When ordered Si0.5Ge2.5N4 [Cc, #9] is calculated with DFT (PBEsol), the electron band mass is 0.30 m₀.